First-principles data

formula & space group & theory & result \\
\hline
B2 cobalt monoaluminide & - & r²SCAN & rms electron velocity at the Fermi level 6.75 10⁵ m/s; plasma frequency along the a axis 4.28 eV; plasma frequency for light polarized along b 4.28 eV; c-axis plasma frequency 4.28 eV \\
Nb6Ni16Ge7 & Fm-3m & r²SCAN & rms electron velocity at the Fermi level 1.58 10⁵ m/s; plasma frequency along the a axis 1.80 eV; plasma frequency for light polarized along b 1.80 eV; c-axis plasma frequency 1.80 eV \\
TbCu4Al8 & I4/mmm & r²SCAN & rms electron velocity at the Fermi level 6.80 10⁵ m/s \\
Ni2In-type Zr2Al & - & r²SCAN & rms electron velocity at the Fermi level 3.83 10⁵ m/s; plasma frequency along the a axis 3.47 eV; plasma frequency for light polarized along b 3.47 eV; c-axis plasma frequency 4.68 eV \\
LuCu4Al8 & I4/mmm & r²SCAN & rms electron velocity at the Fermi level 6.67 10⁵ m/s; plasma frequency along the a axis 4.43 eV; plasma frequency for light polarized along b 4.43 eV; c-axis plasma frequency 4.61 eV \\
BaIr3Ge2 & P6/mmm & r²SCAN & rms electron velocity at the Fermi level 7.53 10⁵ m/s; plasma frequency along the a axis 2.90 eV; plasma frequency for light polarized along b 2.90 eV; c-axis plasma frequency 7.75 eV \\